crystal, system, method, remark, result
"Si0.5Ge0.5(100)-(2×1), with one Cl on each dimer atom", "etch step Cl2(g) → Cl (held as an anion, near the surface but with no covalent bond to it) + Cl (on the site's own Si and its neighbour Ge), with the surface's Si-Ge (the named bond) parted (the first reaction of Cl2 near the Si-Ge dimer bond of (*Ge)(*GeCl)(*Si)SiCl), 1.22 nm² cell", transition-state theory on HSE06-D3(BJ)//r2SCAN+rVV10 with a ωB97M-V cluster correction, r2SCAN+rVV10 missed its lab check on barriers; another bond may react more easily; one random arrangement of the alloy, "log10 r (r in s⁻¹ per free site) from the gas phase at 1 Torr, 25 °C -11.0; log10 r (r in s⁻¹ per free site) from the gas phase at 1 Torr, 250 °C -5.2; log10 r (r in s⁻¹ per free site) from the gas phase at 1 Torr, 600 °C -2.0; log10 of the unimolecular rate constant in s⁻¹ at 25 °C, adsorbed state to transition state -3.8; log10 of the unimolecular rate constant in s⁻¹ at 250 °C, adsorbed state to transition state 3.0"
Si(111):H (1 H per top Si), "etch step (*Si)3Si(OH) + H2O(g) → (*Si)2Si(OH)2 + *SiH (H2O breaking the Si-Si back bond), cell area 1.15 nm²", transition-state theory on HSE06-D3(BJ)//r2SCAN+rVV10 with a ωB97M-V cluster correction, r2SCAN+rVV10 missed its lab check on barriers, log₁₀ of the barrier-crossing rate (s⁻¹ per free site) from the gas phase at 25 °C and 1 Torr -25.0; log₁₀ of the barrier-crossing rate (s⁻¹ per free site) from the gas phase at 250 °C and 1 Torr -13.4; log₁₀ of the barrier-crossing rate (s⁻¹ per free site) from the gas phase at 600 °C and 1 Torr -7.2; common logarithm of the rate coefficient in s⁻¹ for crossing the barrier from the adsorbed state at 25 °C -20.9; common logarithm of the rate coefficient in s⁻¹ for crossing the barrier from the adsorbed state at 250 °C -6.9; common logarithm of the rate coefficient in s⁻¹ for crossing the barrier from the adsorbed state at 600 °C 0.5
α-cristobalite SiO2(101) with 4.9 F per nm², "ligand transfer F* + SiCl(CH3)3 → Cl* + SiF(CH3)3, which hands Cl to a top Si atom (originally bonded to 3 O and 1 F), 1.63 nm² cell", transition-state theory on ωB97M-V//r2SCAN+rVV10, r2SCAN+rVV10 missed its lab check on barriers, "log10 r (r in s⁻¹ per free site) from the gas phase at 1 Torr, 150 °C -17.7; log10 r (r in s⁻¹ per free site) from the gas phase at 1 Torr, 250 °C -14.3; log10 r (r in s⁻¹ per free site) from the gas phase at 1 Torr, 350 °C -11.9; log10 of the unimolecular rate constant in s⁻¹ at 150 °C, adsorbed state to transition state -11.3; log10 of the unimolecular rate constant in s⁻¹ at 250 °C, adsorbed state to transition state -7.0; log10 of the unimolecular rate constant in s⁻¹ at 350 °C, adsorbed state to transition state -4.0"
hydrogen-passivated germanium (111) surface, "reaction AsH3(g) + H* → AsH2* + H2(g) (exchange with a surface group; the two bonds swap partners) at a surface Ge atom, 1.25 nm² supercell", transition-state theory on HSE06-D3(BJ)//r2SCAN+rVV10, not checked against measurements, "log10 r (r in s⁻¹ per free site), from the gas phase at 1 Torr and 300 °C -10.8; log10 r (r in s⁻¹ per free site), from the gas phase at 1 Torr and 400 °C -8.7; log10 r (r in s⁻¹ per free site), from the gas phase at 1 Torr and 500 °C -7.1; log10 of the rate coefficient in s⁻¹ for crossing the barrier out of the adsorbed state at 300 °C -3.3; log10 of the rate coefficient in s⁻¹ for crossing the barrier out of the adsorbed state at 400 °C -1.0; log10 of the rate coefficient in s⁻¹ for crossing the barrier out of the adsorbed state at 500 °C 0.7"